BiIn2 (space group Fm-3m, cubic), keeping the AuIn2 lattice; GGA-PBE; average vF: 7.608 10⁵ m/s
rhombohedral lanthanum aluminum oxide, under biaxial strain of -0.5% in the (0001) plane; GGA-PBEsol; relative change in the (0001) interplanar spacing: 0.239 %